Formula & Symmetry & System & Theory & Remark & Result \\
\hline
NbB3 & #15 & W_Nb, 8.33% W doping & PBEsol & - & near-Fermi-level density of states (DOS, window half-width ≈ 0.4 eV) 0.245 states/eV per atom \\
B2 LaAg(110) slab & - & 13.3 Å thick layer & WC & doubtful: it includes the strain energy of another functional's geometry & E_surf 0.9 J/m^2 \\
SrLaAsS(11-20) slab & #160 & 4.3 Å thick layer & HSE06 & - & mean nearest-neighbor separation 2.779 Å; z_max − z_min of the slab's atomic positions 2.273 Å; shortest interatomic distance 2.723 Å \\
MgTiIrRh & #216 & Ir_Mg^{0}, 32-atom simulation cell & r²SCAN & - & near-Fermi-level density of states (DOS, window half-width ≈ 0.4 eV) 0.395 states/eV per atom \\
potassium trifluorostannate(II) (KSnF3) & #11 & Na_K, site fraction 1/6 & r²SCAN & - & ΔE_sub 0.4 eV \\
U3Si2C2 & #139 & V_U^{0} (18-fold site), 35-atom host supercell, chemical potentials taken from the elemental phases & SevenNet-0 (machine-learned potential) & - & ΔEf 3.7 eV \\
MoIr & - & slab model of the (110) surface, slab thickness ca. 10 Å, Miller indices {100} in the underlying cubic lattice, Rh substitution at the outermost Ir positions & PBEsol & - & E_vac − EF 4.5 eV \\
Cu2CdSnSTe3 & #8 & - & PBEsol & - & near-Fermi-level density of states (DOS, window half-width ≈ 0.4 eV) 0.136 states/eV per atom \\
Ag4Cu(001) slab & #63 & 8.0 Å thick layer & r²SCAN & doubtful: the k-mesh, or the interpolation on it, may be too coarse & near-Fermi-level density of states (DOS, window half-width ≈ 0.2 eV) 0.290 states/eV per atom \\
zinc(II) oxide (ZnO) & #156 & Cd_Zn (site 4 of 5), site fraction 1/15 & r²SCAN & - & a-axis length 3.249 Å; unit-cell parameter c 13.19 Å; average distance from the dopant site to its 4 nearest neighbors 2.168 Å; relative variation of the volume per atom 2.188 % \\
Y4ScCu5(110) slab & #123 & 7.2 Å thick layer & LDA & doubtful & near-Fermi-level density of states (DOS, window half-width ≈ 0.2 eV) 0.911 states/eV per atom \\
TaRhP(001) slab & #62 & 14.3 Å thick layer & HISS & doubtful: it includes the strain energy of another functional's geometry & E_surf 2.5 J/m^2 \\
NbPt6Sn & P4/mmm & neutral Pt vacancy (next to 4 Nb and 8 Pt), 32-atom cell & r2SCAN+D3(BJ)-ATM & - & near-Fermi-level density of states (DOS, window half-width ≈ 0.4 eV) 0.518 states/eV per atom \\
CsSnF2Br(010) slab & #8 & 3.6 Å thick layer & HSE12s & - & ionisation energy 6.1 eV \\
YHf2Zr3N6(100) slab & #12 & 13.7 Å thick layer & HISS & doubtful: it includes the strain energy of another functional's geometry & E_surf 1.7 J/m^2 \\
Zr3SSe3Te2 & #156 & P_Te (site 1 of 2), site fraction 1/8 & LDA & doubtful: it includes the strain energy of another functional's geometry & ΔE_sub 0.9 eV \\
Y3Au2Ga & #123 & - & r²SCAN & - & a-axis length 3.575 Å; unit-cell parameter c 10.79 Å \\
SrMnGa2Ge & #10 & - & PBEsol+DMFT & - & maximum PM-phase persistent d-shell moment 0.809 μB; largest instantaneous d-shell moment m_inst 2.119 μB \\
ScZn3InO6 & #160 & Al_Zn (site 3 of 3), site fraction 1/9 & HSE06 & doubtful: it includes the strain energy of another functional's geometry & ΔE_sub -2.4 eV \\
Ir2AuZn3 & P4/mmm & (110) surface, 8.7 Å film & PET-OMat-S (machine-learned potential) & - & E_surf 1.3 J/m^2 \\
U2SbN2 & #139 & V_N^{0}, 25-atom simulation cell & HSE06 & - & net spin magnetic moment per cell 18.01 μB; largest local magnetic moment (spin contribution) 1.568 μB \\
Ba2PI & R-3m & (11-20) surface, 7.0 Å film & PBEsol & - & ionisation energy 2.9 eV \\
NaLiMnBr2Cl2 & #6 & - & LDA & doubtful: it includes the strain energy of another functional's geometry & mixing enthalpy with respect to Pmm2 Li2MnBr2Cl2 and Pmm2 Na2MnBr2Cl2 -1.944 meV per atom \\
PdCu3(0001) slab & #194 & 8.4 Å thick layer & BEEF-vdW & doubtful & near-Fermi-level density of states (DOS, window half-width ≈ 0.2 eV) 0.336 states/eV per atom \\
MnPt2Pd6 & #12 & - & r²SCAN & not the ground state & formation energy per atom -0.2 eV/atom \\
ScCu2Al & #225 & Al_Cu^{0}, 32-atom simulation cell & LDA & - & near-Fermi-level density of states (DOS, window half-width ≈ 0.4 eV) 0.334 states/eV per atom \\
YPO4 & P6222 & - & HSE06 & - & formation energy per atom -3.1 eV/atom \\
tungsten (W) & - & La_W, 12.5% La doping & LAK & - & near-Fermi-level density of states (DOS, window half-width ≈ 0.4 eV) 0.569 states/eV per atom \\
Y2Ge & P31m & Pb substituting for Ge (site 2 of 2), 1 in 9 & PBEsol & - & near-Fermi-level density of states (DOS, window half-width ≈ 0.4 eV) 1.250 states/eV per atom \\
Y2AuSi2 & - & (100) film, about 10 Å thick (on the ordered crystal's own axes) & LDA & - & near-Fermi-level density of states (DOS, window half-width ≈ 0.2 eV) 0.540 states/eV per atom \\
Ti5Ta3C4 & #160 & V_C^{0} (next to 2 Ta and 4 Ti), 24-atom simulation cell & HSE06 & - & near-Fermi-level density of states (DOS, window half-width ≈ 0.4 eV) 0.466 states/eV per atom \\
Hf2Fe3Pt & P63/mmc & Ru substituting for Fe, 1 in 18 & MACE-MPA-0 (machine-learned potential) & - & ΔE_sub -0.1 eV \\